DFT results

free-standing HfO$_2$ slab (parent phase: tetragonal P42/nmc, orientation: (001), cation layers: 2), indexed in a 3.6 × 3.6 × 5.2 Å basis, double-sided H$_2$O adsorption, 2 per side per 25 Å² cell
functional: PBEsol on r2SCAN+rVV10 geometries
remark: not checked against measurements; it may have no barrier to the lower form; sensitive to the arrangement of H; only metastable
magnitude of the difference between its faces' vacuum levels: 0.45 eV